Simulation summary

When gas-phase bond cleavage in Si₂HCl₅⁺ yielding neutral Cl and a rearranged isomer of SiCl₃SiHCl⁺ (parent molecule: pentachlorodisilane) is calculated with ωB97M-V//ωB97X-D3(BJ) (remark: not checked against measurements), the dissociation energy D_0 is 2.37 eV.